Computed values

When Y₃Sc₂InN₆ (C2/m, #12) is calculated with PBEsol, the theoretical largest energy gap near the Fermi level is 0.598 eV and the theoretical HOMO-LUMO gap is 0.598 eV.

We ran PBEsol on a selenium-for-phosphorus substitution (site 2 of 6) in In₂AlP₃ (P3m1, #156) (4.17% Se doping) and found that its theoretical largest energy gap near the Fermi level is 0.826 eV and its theoretical HOMO-LUMO gap is 0.000 eV.

We ran HSE06 on a neutral vacant oxygen site (5-fold site) in Fr₂TlTaO₄ (Imm2, #44) (32-atom simulation cell) and found that its theoretical largest energy gap near the Fermi level is 2.346 eV and its theoretical HOMO-LUMO gap is 2.191 eV.

We ran HSE06 on Co substituting for Zn (site 2 of 3) in Zn2SiO4-V (Imma) (1 in 8) and found that its theoretical largest energy gap near the Fermi level is 4.012 eV, its theoretical HOMO-LUMO gap is 4.012 eV, its cell spin magnetic moment is 3 μB and its max. atomic spin moment m_s is 2.724 μB. Measurements on undoped Zn2SiO4 (willemite, R-3) find a band gap of 5.4 eV.